[LDA on rescaled PBEsol geometries] hexagonal Co (P63/mmc), step along [-12-10] on the (10-10) surface, monolayer-high step on the unreconstructed (30-31) vicinal surface, 11.9 Å wide terraces with closely spaced top two planes, edge termination second lowest in PBEsol energy, with 6-fold coordinated Co as its least coordinated atom (remark: the same calculation in r2SCAN+rVV10 missed its lab check): energy to form one repeat length of step edge = 734 meV, step formation energy β per unit length = 301.9 meV/Å
[LDA on rescaled PBEsol geometries] cubic TiN (Fm-3m), B step (close-packed, with a triangular microfacet) on the Ti-ended (111) surface, unreconstructed single-layer step, vicinal (331) surface, terrace width 6.0 Å, second most stable edge termination in PBEsol at mid-range chemical potentials, lowest-coordinated atom Ti (CN 2), deficit of 0.33 N atoms per period relative to bulk and terraces (remark: the same calculation in r2SCAN+rVV10 missed its lab check; the unreconstructed terrace may be unstable against steps): ledge energy per edge period with μ at the mean of its pure-element bounds = 972 meV, step energy per unit length at chemical potentials midway between the pure-element limits = 328.9 meV/Å, E_step per period (Ti-rich, μ_Ti = μ of pure Ti) = 246 meV, E_step per period (N-rich, μ_N = μ of pure N) = 1698 meV